Formula, Space group, Case, Method, Calculated band gap [eV]
Hf2ZrTiO8, #35, (001) in-plane biaxial strain of +2.4%, r2SCAN+rVV10, 2.96